formula  system  theory  remark  ¹⁷O C_Q [MHz]
amorphous oxide with a metal composition of In:Ga:Zn = 1:3:6  O atom (bonded to 1 Ga and 3 Zn at 1.83 to 2.04 Å), quenched sample no. 3, free of defects  LAK on r2SCAN geometries  such values missed their lab check; a learned potential made the glass  2.58